{"formula": "Cs2NaCuH6", "sg": "I4/mmm", "xc": "DFT-r2SCAN", "computed band gap [eV]": 1.93}
{"formula": "Fe3Ga2Ge (iron gallium germanide)", "sg": "P6/mmm, no. 191", "xc": "DFT-r2SCAN", "formation energy [eV per atom]": -0.10}